Computed values

clean (0001) surface of ruthenium, surface Ru atom (bonded to 9 Ru, and to F of the adsorbate; 0.1 Å above the adsorbate-free surface's top heavy atom; one of 7 alike) beside the adsorbed product of the step MoF6 → MoF5* + F*, 0.99 nm⁻² coverage by RPBE ΔSCF on r²SCAN+rVV10 geometries (remark: its lab check passed, but had no case like this; the product may have lower forms) => Ru 3d5/2 binding energy (referenced to the Fermi level, calibrated to one measured line) 279.78 eV, ΔE$_B$(Ru 3d5/2) relative to the substrate line -0.22 eV
bare RuAl(110), surface Ru atom (bonded to H, 6 Al and 4 Ru; level with the adsorbate-free surface's top heavy atom; one of 2 alike) beside reacted HI (split into I (on Ru) and H (on Ru)), coverage 1.00 per nm² by r²SCAN ΔSCF on r²SCAN+rVV10 geometries (remark: its lab check passed, but had no case like this; its calibration, in a metal, may not carry over; other products may be lower) => Ru 3d5/2 binding energy (referenced to the Fermi level, calibrated to one measured line) 278.61 eV